DFT results

The ligand transfer F* + Sn(acac)2 → acac* + SnF(acac), which hands acac to a top Al atom (originally bonded to 2 O and 2 F) on amorphous-phase Al$_{2}$O$_{3}$, θ(F) = 7.2 nm⁻² (surface area of 1.11 nm² per cell) was studied in r2SCAN+rVV10 (remark: one patch of a glass that a learned potential made; the surface is metastable, as it has a lower form), where its atomic charge of the reacting Al atom at the transition state from Bader analysis equals 2.61 e, its atomic charge of the reacting F atom at the transition state from Bader analysis equals -0.86 e and its atomic charge of the reacting Sn atom at the transition state from Bader analysis equals 1.50 e.